First-principles data

r²SCAN+D3(BJ)-ATM gives zinc metagermanate (ZnGeO₃) [No. 38] an average volume per atom of 14.1 A^3/atom.
DFT-LDA gives BaAl3Si [I4mm] a DOS within ~0.4 eV of EF of 0.386 states/eV per atom.
HSE03 gives CsLaIn₂I₆ [No. 146] (+0.8% equibiaxial strain in (0001)) a calculated direct gap Eg,dir of 2.977 eV.
r2SCAN meta-GGA gives Ga₃AlP₃As [No. 38] an average volume per atom of 20.9 A^3/atom.
DFT-LDA gives Mg₂CdZnTe₄ [No. 38] a formation energy per atom of -0.59 eV/atom.
r2SCAN meta-GGA predicts that cubic double perovskite strontium aluminum niobate (under uniaxial strain of +1.6% in the [110] direction, other dimensions fixed) (remark: without LO-TO splitting) has a maximum zone-center phonon frequency (no LO-TO splitting) of 831 1/cm.
PET-OMat-S (machine-learned potential) predicts that MnGa₂Al₆ [No. 189] has a bulk modulus K of 85 GPa.
DFT (PBEsol) gives AgH₃N₃C₃O₃Cl [No. 160] a calculated band gap Eg of 3.97 eV.
DFT (PBEsol) gives La₃CuAl₃Ge₂ [No. 189] an average volume per atom of 21.9 A^3/atom.
HSE06 hybrid DFT predicts that CaNi₂Si [No. 166] has a calculated band gap Eg of 0.00 eV.
DFT (PBEsol) gives Ge2Sn5C [Amm2] a formation energy per atom of 0.40 eV/atom.
HSE06 hybrid DFT gives Zr₂Ta₂C₃Si [No. 44] a calculated band gap Eg of 0.00 eV.